Computed values

* Al3Sc (Pm-3m, No. 221), W replacing Al (WAl): DFT-r2SCAN (remark: not checked against measurements) E_f − E_f,min for W sites, Al-rich limit bounded by zero native defect formation energy 1.56 eV, E_f − E_f,min for W sites, Sc-rich limit bounded by zero native defect formation energy 0.00 eV, E_f − E_f,min for W sites at mid-range chemical potentials 0.00 eV
* Ni2Al3 (P-3m1), interstitial W: DFT-PBEsol (remark: not checked against measurements) E_f − E_f,min for W sites, Ni-rich limit bounded by zero native defect formation energy 0.00 eV, E_f − E_f,min for W sites, Al-rich limit bounded by zero native defect formation energy 0.00 eV, E_f − E_f,min for W sites at mid-range chemical potentials 0.00 eV
* CoSi2 (Fm-3m, No. 225), W replacing Si (WSi): RPBE (remark: not checked against measurements) E_f − E_f,min for W sites, Co-rich limit bounded by zero native defect formation energy 0.00 eV, E_f − E_f,min for W sites, Si-rich limit bounded by zero native defect formation energy 0.31 eV, E_f − E_f,min for W sites at mid-range chemical potentials 0.08 eV